Calculated properties

Q: What does DD-r²SCAN give for a vacancy of N next to interstitial H in β-Si3N4 (space group P63/m) (on the N site with 3 Si neighbours at a mean 1.73 Å, net spin 0 μB at charge 0 and 1 μB at charge -1, in a metastable form at charge -1) (remark: one charge is never the lowest (negative U))?
A: The mass-weighted displacement ΔQ between the charge states (0/-1) is 1.77 amu^½ Å and the largest displacement of an atom between the charge states (0/-1) is 0.23 Å.

Task: estimate the RPBE on r²SCAN geometries result for silver diffusion by exchange with a vacancy in TaTiN2 (space group I41/amd) (atomically ordered alloy, impurity substituting for nitrogen and paired with a vacant nitrogen site) (remark: not checked against measurements; activation energies built on it missed their lab check).
Answer: migration barrier (along [010]) 2.53 eV, upper bound on the migration barrier (in all three dimensions) 2.67 eV and top of the highest hop in which the guest moves (above the lowest guest-vacancy pair) 1.79 eV